Compound & Space group & Theory & Result \\
\hline
HgGa$_6$GeAs$_8$ & F$\bar{4}$3m, No. 216 & r²SCAN+rVV10 & density 5.74 g/cm³; energy relative to the most stable decomposition products 63 meV per atom; cohesive energy of the solid 3.24 eV/atom; total DOS at the Fermi energy 0.07 per eV per atom \\
ZrW & Imma, No. 74 & r2SCAN & net magnetization 0.0 μ_B/atom \\